Q: What does EAM (force field) give for Ta2W4Mo (space group R-3m) (+0.8% uniaxial strain along [0001]) (remark: without LO-TO splitting)?
A: The highest zone-center phonon is 217 cm-1.

Task: estimate the r²SCAN result for Ba1 Cu2 O2 (space group I4$_1$/amd) (3 GPa) (remark: without LO-TO splitting).
Answer: highest zone-center phonon 622 cm-1